Simulation summary

We ran HISS on interstitial-type H defect near the boundary of non-crystalline La2O3 on non-crystalline SiO2 (1.6 Å into the amorphous La2O3 from interface 2, bonded to 1 La + 1 O at charge +1, bonded to 4 La at charge -1) (remark: one site in one model; a metastable level in HSE06; includes a wider rearrangement of the stack; the H stays a proton, with its electrons on the stack's own atoms; not converged with the cell's size; its depth differs with its charge; the same calculation in HSE06 missed its lab check) and found that its 0/-1 CTL referenced to the VBM of amorphous La2O3 is 2.75 eV.
When vacant O site near the boundary between non-crystalline La2O3 and non-crystalline HfO2 (5.4 Å into the amorphous HfO2 from interface 1, at a site bonded to 3 Hf) is calculated with r2SCAN meta-GGA (remark: one site in one model; a metastable level in HSE06; the glass itself may hold the carrier; not converged with the cell's size; a lower structure may be missing; the same calculation in HSE06 missed its lab check), the +2/+1 CTL referenced to the VBM of amorphous La2O3 is 3.44 eV.